Calculated properties

According to HSE06 hybrid DFT, a (11$\bar{2}$0)-oriented surface of Ag$_{2}$Cu$_{7}$ intermetallic in #148 (4.6 Å film) has a calculated band-gap energy of 0.00 eV.

At the r2SCAN meta-GGA level, a (110)-oriented surface of Ti$_{3}$W$_{2}$Zn intermetallic in #123 (6.7 Å film) shows a vacuum work function of 4.65 eV.

At the r2SCAN meta-GGA level, a (001)-oriented surface of potassium nickel chloride (K$_{2}$NiCl$_{4}$) in #139 (15.0 Å film) shows a net spin moment of 0.29 μB per atom.

According to r2SCAN meta-GGA, a (100)-oriented surface of lead mercury sulfide (Pb$_{2}$HgS$_{3}$) in #12 (6.0 Å film) has a conduction band minimum below the vacuum level of 4.19 eV.

At the HSE06+D3 level, ZnPSeS2 in C2/m shows a calculated band-gap energy of 2.85 eV.

According to HSE06 hybrid DFT, a neutral tantalum antisite on the hafnium site (Ta$_{Hf}$) (site 3 of 3) in hafnium zirconium tantalum nitride (Hf$_{3}$Zr$_{2}$TaN$_{6}$) in #156 (48-atom cell, from the pure elements) (remark: doubtful: it includes the strain energy of another functional's geometry) has a formation energy E$_{f}$ of 1.35 eV.

At the optPBE-vdW level, a (11$\bar{2}$0)-oriented surface of SrPd$_{2}$Al intermetallic in #166 (8.7 Å film) (remark: doubtful: it includes the strain energy of another functional's geometry) shows a surface energy per unit area of 1.03 J/m².

At the r2SCAN+D4 level, oxygen incorporated on the fluorine sublattice (O$_{F}$) in Cs$_{4}$F$_{3}$H in #221 (1 in 12) shows a total spin magnetic moment of the cell of 1 μB and a largest atomic spin magnetic moment of 0.953 μB.

According to GW (G0W0 from HSE06), As$_{3}$PSi$_{2}$Zn$_{2}$ in #5 has a calculated band-gap energy of 1.89 eV.

At the N12 level, a (100)-oriented surface of SrAu$_{2}$Al$_{2}$ intermetallic in #129 (4.4 Å film) (remark: doubtful) shows a density of states within about 0.2 eV of the Fermi energy of 0.519 states/eV per atom.

According to r2SCAN+SOC, a neutral silicon-site vacancy (V$_{Si}$) (next to 1 Ge, 4 Si, 3 Ta and 2 Ti) in Ge$_{3}$Si$_{5}$Ta$_{2}$Ti$_{2}$ in #5 (24-atom cell) has a density of states within about 0.4 eV of the Fermi energy of 0.382 states/eV per atom.

According to HSE06 hybrid DFT, the (0001) surface of Ni2Se3 in R-3c (5.2 Å film) (remark: doubtful: the cells may be in different spin or electronic states, so their differences needn't come from the stated change) has a density of states within about 0.4 eV of the Fermi energy of 0.302 states/eV per atom, a spin polarization near the Fermi level of 13.50 % and a largest atomic spin magnetic moment of 1.168 μB.

At the r2SCAN meta-GGA level, tin incorporated on the indium sublattice (Sn$_{In}$) in copper indium gallium oxide (Cu$_{2}$InGaO$_{4}$) in #44 (1 in 4) shows a cell parameter a of 3.141 Å, a b lattice parameter of 23.07 Å, a unit cell dimension c of 5.466 Å, an average bond length at the dopant site (6 nearest neighbors) of 2.117 Å and a ΔV$_{atom}$/V$_{atom}$ of 0.961 %.

At the vdW-DF2 level, tantalum incorporated on the molybdenum sublattice (Ta$_{Mo}$) in zirconium molybdenum oxide (ZrMo$_{2}$O$_{8}$) in #12 (1 in 8) (remark: doubtful: it includes the strain energy of another functional's geometry) shows a substitution energy E$_{sub}$ of -1.13 eV.

According to r2SCAN meta-GGA, Cs$_{2}$RbS$_{2}$Se$_{2}$Ta in #42 has a mean Cs–neighbor distance (6 nearest neighbors) of 3.618 Å.

At the r2SCAN+SOC level, lead incorporated on the magnesium sublattice (Pb$_{Mg}$) in MgZr$_{2}$In intermetallic in #123 (1 in 8) (remark: doubtful: it includes the strain energy of another functional's geometry) shows a substitution energy E$_{sub}$ of -0.43 eV.

At the r2SCAN meta-GGA level, ZrPtAl intermetallic in #190 shows a cell parameter a of 7.053 Å and a unit cell dimension c of 7.409 Å.

According to r2SCAN+rVV10, Pt$_{4}$NiAu intermetallic in #123 (remark: doubtful) has a net spin moment of 0.35 μB per atom.

At the DFT (PBEsol) level, a (100)-oriented surface of TaCo$_{2}$Ni intermetallic in #119 (9.0 Å film) shows a density of states within about 0.2 eV of the Fermi energy of 1.206 states/eV per atom, a spin polarization near the Fermi level of -36.49 % and a largest atomic spin magnetic moment of 1.507 μB.

According to r2SCAN-L, Al$_{3}$GaS$_{4}$Se$_{2}$ in #8 has a mixing energy relative to Ga$_{2}$S$_{2}$Se and Al$_{2}$S$_{2}$Se in the I41md structure of 1.102 meV/atom.

At the MACE-MPA-0 (machine-learned potential) level, manganese cobalt iridium silicide (Mn$_{3}$CoIr$_{2}$Si$_{6}$) in #12 shows a transverse elastic wave velocity in the polycrystal of 2.763 km s⁻¹ and a θ$_{D}$ from the mean sound velocity of 411.9 K.

At the SCAN+rVV10 level, SrCa5Ga4P8 in C2 (remark: doubtful: it includes the strain energy of another functional's geometry) shows an E$_{form}$ of -0.99 eV/atom.

At the r2SCAN meta-GGA level, chlorine incorporated on the sulfur sublattice (Cl$_{S}$) (3-fold site) in AgAsPbS$_{3}$ in #14 (1 in 12) (remark: doubtful) shows a calculated max. energy gap near E$_{F}$ of 0.256 eV.

According to HSE06 hybrid DFT, a neutral In interstitial in In3AlP2As2 in C2 (32-atom cell, from the pure elements) (remark: doubtful: it includes the strain energy of another functional's geometry) has a formation energy E$_{f}$ of 4.22 eV.